Calculations on Pb substituting for Ga in CaMgGa2 in P4/mmm (1 in 16) with DFT (r2SCAN) yield a lattice constant a of 3.495 Å, a lattice constant c of 7.031 Å, a mean distance from the doped site to its 13 nearest neighbours of 3.236 Å and a change in volume per atom of 2.203 %.

Calculations on a film, in (100) orientation, of Ni₂AuZn (about 8 Å thick (on the ordered crystal's own axes), with Ag for the outermost Au) with hybrid DFT (HSE06) (remark: doubtful: the run may have ended in a false, metastable or unconverged electronic or spin state) yield a spin polarisation near the Fermi level of -8.65 %.

Calculations on Sc₂NiAs(010) in Amm2 (9.1 Å film) with DFT (LDA) yield a work function of 4.0 eV.

With DFT (PBEsol), we obtain for PdAu6Cu in P4/mmm a density of states within about 0.4 eV of the Fermi level of 0.322 states/eV per atom.

When undoped AgCl (Fm-3m) is measured, the band gap is 3.25 eV (indirect). With hybrid DFT (HSE06), we obtain for the Cd_Ag defect in silver(I) chloride in P4₂/mnm (1 in 16) a theoretical widest gap near the Fermi level of 2.425 eV and a theoretical gap between filled and empty levels of 0.000 eV.

Calculations on the (10-10) surface of Rb2NaP in P63/mmc (13.7 Å film) with PET-OMAD-S (machine-learned potential) yield a surface energy of 0.4 J/m2.

Calculations on the Pd_Pt defect (next to 6 Te) in mitrofanovite Pt₃Te₄ in R3̄m (16.7% Pd) with rVV10 yield a density of states within about 0.4 eV of the Fermi level of 0.402 states/eV per atom.

Calculations on ZnVO₃(010) in Cmcm (5.1 Å film) with HSEsol yield an ionization energy of 7.0 eV.